{"compound": "Mg₃ZnO₄", "space_group": "R-3m", "method": "rigid-ion Morse (force field)", "volume [Å³/atom]": 9.4}
{"compound": "TiSi₃O₈", "space_group": "Cmmm", "method": "rigid-ion Morse (force field)", "volume [Å³/atom]": 8.9}
{"compound": "FePtNi₂", "space_group": "P-6m2", "system": "-2.4% uniaxial strain along [1-100]", "method": "MACE-MPA-0 (machine-learned potential)", "volume [Å³/atom]": 12.7}
{"compound": "SnSiP₂", "space_group": "R3m", "method": "rev-vdW-DF2", "volume [Å³/atom]": 25.6}
{"compound": "TiVWGe6", "space_group": "P2", "system": "-1.2% uniaxial strain along [010]", "method": "PBE", "volume [Å³/atom]": 15.3}
{"compound": "BaAg₂In", "space_group": "R-3m", "method": "PBE", "volume [Å³/atom]": 29.5}
{"compound": "CdZnTe2", "space_group": "R3m", "system": "at 0.5 GPa", "method": "PBE", "volume [Å³/atom]": 32.4}
{"compound": "Fe9PtPd2", "space_group": "P4/mmm", "system": "-0.5% biaxial strain in the (001) plane", "method": "EAM (force field)", "volume [Å³/atom]": 12.4}